Computed values

At the HSE06 level, the (100) surface of beta-dipotassium chromate (outermost layer K, subsurface 3 O, Cr and KO, from the bulk band edges) shows an EA of 2.8 eV. At the HSE06 level, the (010) surface of gunningite (ZnSO₄·H₂O) (outermost layer half a plane of Zn, subsurface 2 O, from the bulk band edges) shows an EA of 2.6 eV. According to r2SCAN, the (110) surface of BeSiAsP (space group No. 9) (outermost layer half a plane of As, subsurface Be, from the bulk band edges) has an EA of 3.8 eV. According to r2SCAN, the (011) surface of GaP3O9 (space group P21/c) (ending in half a plane of Ga2O6 over P, from the bulk band edges) has an EA of 2.5 eV. At the r2SCAN+U level, the (110) surface of LTO La₂NiO₄ (outermost layer half a plane of Ni, subsurface La, from the bulk band edges) shows an EA of 0.7 eV. At the r2SCAN+rVV10 level, the (011) surface of CuInTeS (space group I212121) (ending in Cu over S, from the bulk band edges) shows an EA of 4.8 eV. At the HSE06 level, the (110) surface of cubic thulium sesquioxide (outermost layer Tm, subsurface 3 O, from the bulk band edges) (remark: 4f levels left out) shows an EA of 0.3 eV. At the HSE06 level, the (10-10) surface of calcium monophosphide (CaP) (space group No. 189) (outermost layer Ca, subsurface 2 P, Ca and Ca₂P₂, from the bulk band edges) shows an EA of 2.4 eV.